First-principles data

GeSnC (I41md) by r2SCAN => crystal density 6.091 g/cm³, mean NN distance 2.134 Å, lattice parameter a 3.654 Å, c 16.61 Å, Sn-site bond length averaged over the 2 nearest neighbours 2.224 Å
Mg6Co2Ag (P-3m1) by LDA => magnetic moment per atom 0.08 Bohr magnetons per atom
Pt4Ni3 (R3), spins ferromagnetic by rVV10 => calculated energy band gap 0.00 eV
Co2RhNiMg4Sb4 (I222, orthorhombic) by PBEsol => DOS within ~0.4 eV of EF 0.609 states/eV per atom, DOS spin polarization near EF -7.77 %, max. atomic spin moment ms 0.826 μB